{"formula": "Si2N2O", "sg": "Cmc21", "case": "Cu on Si's site, charge -1, spin 1, about C1 symmetry, nucleus: Si with 1 O at 1.59 Å and 3 N at 1.74 Å, 3.06 Å from the atom with the most spin", "xc": "PBEsol on HSE06 geometries", "remark": "the isotropic part lacks core polarization", "Fermi-contact hyperfine coupling a for silicon-29 [MHz]": -5.86, "anisotropic part b of the silicon-29 hyperfine interaction (where A∥ = a + 2b) [MHz]": -1.21}
{"formula": "diamond cubic Si", "case": "substitutional Se impurity (Se(Si)), charge +1, spin 1/2, about Td symmetry, nucleus: Si with 4 Si at 2.36 Å, 5.83 Å from the atom with the most spin, mean of 12 alike", "xc": "DD-PBE0 on HSE06 geometries", "remark": "the isotropic part lacks core polarization", "Fermi-contact hyperfine coupling a for silicon-29 [MHz]": -13.0, "anisotropic part b of the silicon-29 hyperfine interaction (where A∥ = a + 2b) [MHz]": -0.40}